1. TiPtO<sub>4</sub> [I4<sub>1</sub>md, tetragonal]: r²SCAN, quasi-harmonic to first order mean linear thermal expansion at 300 K by r2SCAN 3.9 10⁻⁶/K, mean linear thermal expansion from 300 to 1000 K by r2SCAN 5.2 10⁻⁶/K, mean Grüneisen parameter at 300 K by r2SCAN 0.99, thermal pressure coefficient at 300 K by r2SCAN 2.77 MPa/K